Calculated properties

[rigid-ion Morse (force field)] ordered Li₂Mg₀.₅Zn₀.₅Si₀.₅Ge₀.₅O₄ (space group Pm): shear modulus (Hill average) = 39.04 GPa, Young's modulus (Hill average) = 105.0 GPa, highest zone-centre vibration of the computed cell = 870.4 cm⁻¹, energy of mixing from Li4Mg2SiGeO8 and Li4Zn2SiGeO8 in the Pm structure = 1.612 meV/atom
[DFT (PBEsol)] TiMoCo₂Si₂ (space group Pmc2₁) (remark: doubtful): shear modulus (Hill average) = 125.6 GPa, Young's modulus (Hill average) = 319.0 GPa, Poisson's ratio (Hill average) = 0.270, longitudinal speed of sound in a polycrystal = 7.493 km/s, transverse speed of sound in a polycrystal = 4.204 km/s, elastic Debye temperature = 602.1 K